DFT results

Cd1 Mg1 S1 Se1(010) surface (Pmc21, #26), 21.5 Å thick layer / DFT-HSE06 / average distance from each atom to its closest neighbor: 2.506 Å / slab thickness d between the centres of the outermost atoms: 19.57 Å / min. internuclear distance: 2.451 Å
Sc2NiAs (Amm2), (010) surface, 5.5 Å film / DFT-PBEsol / electron work function: 3.8 eV